Calculated properties

| formula | symmetry | case | method | remark | result |
|---|---|---|---|---|---|
| the reaction AlH(CH3)2F* → AlH(CH3)2* + F* on Al-terminated Al3Ti(110) | - | - | rev-vdW-DF2 | this method puts whole depositions too far uphill | reaction energy at infinite separation of the adsorbed species 0.33 eV |
| Al | Fm-3m | Mo_Al-H_i pair, 108-site supercell, 3.40 Å apart, sharing 2 host neighbours, H beside 4 Al | RPBE on rescaled r2SCAN geometries | not checked against measurements; takes r2SCAN's k-mesh correction, which is too large for this functional | E_bind (> 0 attractive, < 0 repulsive) 0.057 eV |
| MoO2Cl* on Si-terminated tetragonal MoSi2(112) with O* preadsorbed at 12.1 nm⁻² | - | 1.24 nm² cell | rev-vdW-DF2 | this method missed its lab check on clean surfaces; the surface itself rearranges; the layer rearranges into a higher form than its reference, and a lower one may exist; the layer has a lower arrangement that the search missed; may include a further rebuilding of the surface | adsorption energy E_ads (negative = bound) -2.00 eV; change in adsorption energy relative to the clean surface (positive = weaker binding) 2.80 eV |
| otherwise H-covered Si(001)-2×1 under +1.5% in-plane strain | - | reaction Cl* + H* → HCl(g) (recombinative desorption) at neighbouring atoms of two dimers in one row (Si-Cl and Si-H), 2.44 nm² cell | transition-state theory on r2SCAN+rVV10 | this method missed its lab check on barriers; a lower path may exist; the products lie above the transition state | log₁₀ of the first-order rate constant for barrier crossing at 400 °C, in s⁻¹ -8.0; log₁₀ of the first-order rate constant for barrier crossing at 600 °C, in s⁻¹ -3.0; log₁₀ of the first-order rate constant for barrier crossing at 800 °C, in s⁻¹ 0.2; log₁₀ of the first-order rate constant for barrier crossing at 1000 °C, in s⁻¹ 2.4 |
| magnesium- and tantalum-codoped wurtzite AlN, with 16.7% and 8.33% of cation sites occupied, respectively | - | (0001) film at -2% biaxial strain, one quasi-random Al36Mg8Ta4N48 cell, uniform polarization reversal through the layered hexagonal structure | GGA-PBEsol | not checked against measurements | activation barrier for ferroelectric switching 438.2 meV per formula unit; ΔE(reversed − initial), same dopant site occupancy 6.3 meV per formula unit; spontaneous polarization Ps (half the switched charge along c) 136.6 μC/cm² |
| Al,Gd-codoped m-HfO2 (P21/c), 3.12% Al and 3.12% Gd per cation site, compensating V_O on 1.56% of O sites | - | stress-free, one quasi-random Hf30AlGdO63 cell | r2SCAN+rVV10 | not checked against measurements | orientationally averaged ε∞ 4.52 |
| amorphous ternary oxide containing gallium and zinc in a mole ratio of 5 to 1 | - | Ga atom (neighbours O at 1.84, 1.89, 1.95, 2.01 and 2.02 Å; nearest metal Ga at 2.81 Å; 4.15 Å from the defect) at an O vacancy (charge +1; the missing O was bonded to 2 Ga and 2 Zn; nearest metals Ga at 1.8 Å, Zn at 2.0 Å, Zn at 2.2 Å, Ga at 2.3 Å and Ga at 3.2 Å) | LAK on r2SCAN geometries | a learned potential made the glass; this form is never the stable one in HSE06 | Ns↑ − Ns↓ in the atom's PAW sphere 0.005 electrons; np↑ − np↓ within the atomic PAW sphere 0.005 electrons; d spin density integrated over the atom's PAW sphere 0.001 electrons |
| amorphous InGaZnO4 of low density (5.53 g/cm³) | - | O atom (bonded to 1 Ga and 2 Zn; 3.61 Å from the defect) at an O vacancy (charge 0; the missing O was bonded to 1 In and 2 Ga; nearest metals Ga at 1.5 Å, In at 1.7 Å, Ga at 2.5 Å, Zn at 3.3 Å and In at 3.4 Å) | r²SCAN | such values missed their lab check; a learned potential made the glass | C_Q(¹⁷O) 4.51 MHz; quadrupole asymmetry parameter η 0.88 |
| Si52N56H16 model of Si-rich a-SiN:H with 13% hydrogen content | - | reaction Si-N + NH3 → Si-NH2 + H-N of one molecule with one Si-N bond, at one 1.78 Å bond picked as typical, with the attacked Si bonded to 3 N and 1 Si, and the leaving N to 3 Si at angles of 116° and 122° to the bond | transition-state theory on r2SCAN+rVV10 | not checked against measurements; the glass is a bond-switching model; may be several orders of magnitude too high; the attacked bond doesn't fully break; no tunnelling or back reaction | log10 of the first-order rate constant in s⁻¹ at 25 °C for a molecule adjacent to the bond -30.2; log10 of the reaction rate per bond in s⁻¹ at 25 °C, in equilibrium with the gas at 1 bar -30.2 |
| TiO2:Pb (α-PbO2 structure, 1 Pb_Ti and 1 V_O in the 12-f.u. cell) | - | lowest arrangement found, stress-free, space group P1 | HSE06 on r2SCAN+rVV10 geometries | not checked against measurements; the α-PbO2-type cell is partly reconstructed; the α-PbO2-type cell's phonons weren't tested | theoretical E_gap 3.8 eV |
| amorphous In-Ga-Zn oxide (In:Ga:Zn = 5:1:6) | - | O atom (bonded to 2 In and 2 Zn at 2.00 to 2.15 Å), defect-free, quenched sample 4 | r2SCAN with semicore states | such values missed their lab check; a learned potential made the glass | C_Q(¹⁷O) -2.20 MHz |
| LaSi2 | I41/amd | 0.2 at.% excess Si | PBEsol + transition-state theory with r2SCAN vibrations | the same calculation in r2SCAN missed its lab check on diffusion in compounds; leaves out a mechanism that could be faster; a lower path may exist | Ea(Si, ∥ c, 300 °C) for net transport, non-tracer 1.76 eV; log10 of the mass-transport (non-tracer) diffusion coefficient of Si along the c axis in cm²/s at 100 °C -24.0; log10 of the mass-transport (non-tracer) diffusion coefficient of Si along the c axis in cm²/s at 300 °C -15.7; log10 of the mass-transport (non-tracer) diffusion coefficient of Si along the c axis in cm²/s at 400 °C -13.4 |
| gas-phase reaction NbH3Cp2 → NbH2(cyclo[CCHCHCHCH])Cp + H2 | - | - | r2SCAN-D4//PBE0-D3(BJ) | not checked against measurements | reaction enthalpy at 298 K 251.5 kJ/mol |
| NiSi | Pnma | MnP-type structure, axes b < a < c, in biaxial tension in (001), equal strains in the plane, free along its normal | RPBE | not well converged with the k-mesh, so an early peak may not be real | mean in-plane true stress σ∥ (biaxial ε = 12%) 14.0 GPa; mean in-plane true stress σ∥ (biaxial ε = 12.7%) 14.1 GPa; mean in-plane true stress σ∥ (biaxial ε = 13%) 14.1 GPa; mean in-plane true stress σ∥ (biaxial ε = 13.5%) 13.8 GPa; mean in-plane true stress σ∥ (biaxial ε = 14%) 12.1 GPa |
| Ca-for-Al substitution at the (10-10) 180° domain wall of wurtzite-structure AlN | - | the zigzag inversion boundary IDB*, charge -1, one defect per 93 Å² of wall, wall moving held flat | PBEsol on r2SCAN+rVV10 geometries | not checked against measurements | pristine-wall migration barrier for the same area of wall 2.868 eV |
| bare RuAl(110) | - | N atom (in C8H24N4Ta; bonded to 2 C and Ta; N-C 1.45 Å, N-Ta 2.04 Å) of reacted Ta(NMe2)5 (split into C8H24N4Ta (on Al and Ru), C2H5N (on Al and Ru) and H (on Ru)), coverage 1.00 per nm² | PBEsol ΔSCF on r2SCAN+rVV10 geometries | not checked against measurements; other products may be lower; the hole is probably overscreened in this small cell; a charge-transfer final state, so the main line may lie higher | N 1s core-electron binding energy shift ΔCEBE relative to the mean over non-equivalent N atoms with 2 C and Ta as bonded neighbours in Ta(NMe2)5 vapour, after adding the work function of the surface without the adsorbate 0.23 eV |
| GaP | - | P_i, charge 0, spin 1/2, about Cs symmetry, nucleus: P with 4 Ga at 2.36 to 2.39 Å, 3.12 Å from the atom with the most spin, mean of 2 alike | DD-PBE0 on HSE06 geometries | - | integrated spin magnetization in the atom's Voronoi volume 0.024 electrons |
| reaction Mo((CH3)3CNH)((CH3)3CN)(NH)* → Mo((CH3)3CN)2(NH)* + H* on Mo/N-terminated β-Mo2N(001) | - | - | harmonic transition-state theory on optB88-vdW//rev-vdW-DF2 | the same calculation in rev-vdW-DF2 missed its lab check on barriers | log10 of the forward rate constant in s⁻¹ at 200 °C 3.6; log10 of the forward rate constant in s⁻¹ at 300 °C 5.3; log10 of the forward rate constant in s⁻¹ at 400 °C 6.5; log₁₀(k_−1/s⁻¹), reverse step, per site with θ = 1 for each reacting adsorbate, T = 300 °C 2.0 |
| gaseous SiCpMe3 | - | - | PBE0-D3(BJ) | - | closest Si-C separation between the central atom and its ligands 1.874 Å; d_max(Si-C), center to ligand 3.583 Å; partial charge on the central Si from IAO population analysis 1.20 e; net Bader charge on the Si center 2.82 e |
| a bilayer of H-MoSTe (S-Mo-Te from the bottom) on MoSe2 sliding from AbA BcB to AbA CaC stacking | - | sites lettered from the bottom, anions in capitals, strained to a common lattice | optB86b-vdW | not checked against measurements; sensitive to the choice of valence shells | interlayer binding energy (in AbA BcB stacking) 25.94 meV/Å²; sliding barrier (out of AbA BcB stacking) 22.62 meV per unit cell; sliding barrier per area (out of AbA BcB stacking) 2.377 meV/Å²; energy barrier for sliding out of AbA CaC stacking 13.83 meV per unit cell; peak interlayer shear stress (out of AbA BcB stacking) 596 MPa |
| H interstitial near the amorphous HfO2/amorphous In3GaZn2O8 interface | - | 2.9 Å into the amorphous HfO2 from interface 2, bonded to 1 O at charge +1, bonded to 2 Hf + 1 Zn at charge -1, Fermi level at the VBM of amorphous In3GaZn2O8, against H2 molecules | HISS | one site in one model; not checked against measurements | ΔHf (q = +1) -3.43 eV |
| hydroxylated anatase TiO2(001) slab with 4.7 terminally bound OH per nm² of surface | - | surface O atom (bonded to Ti, and to Ti of the adsorbate; 0.2 Å below the adsorbate-free surface's top heavy atom) beside the adsorbed product of the step O-H* + Ti(OiPr)4 → O-Ti(OiPr)3* + iPrOH, coverage 0.78 per nm² | r2SCAN on r2SCAN+rVV10 geometries | the real surface's full reconstruction is left out; the product may have lower forms | ground-state QTAIM charge of O -1.08 e; Bader atomic charge q(O) in the core-hole final state, hole charge counted -0.69 e |
| gas-phase dissociative electron attachment e⁻ + Ru(dmpd) → Ru⁻ + dmpd | - | dmpd: 2,4-dimethylpentadienyl | B2GP-PLYP-D3(BJ)//ωB97X-D3(BJ) | not checked against measurements; an atom's spin-orbit lowering may be too small; spin-contaminated | 0 K thermochemical limit for the reaction 2.50 eV |
| wet-etch step in which aqueous F⁻ breaks the Si-N bond of the SiCN cluster model Si(CH3)3-NHSiH3 | - | 3 further explicit waters, etchant at 1 mol/L, direct path with no adduct | LC-ωPBE-D3(BJ)/SMD//B3LYP-D4 | this method missed its lab check | ΔG of the reactant complex vs. separated reactants (25 °C) 35.9 kJ/mol; Gibbs energy at 25 °C of the activated complex (forming Si···F, breaking Si···N, transfer of H) minus that of the isolated reactants 110.2 kJ/mol; Gibbs free energy of the product complex relative to the separated reactants at 25 °C 71.4 kJ/mol |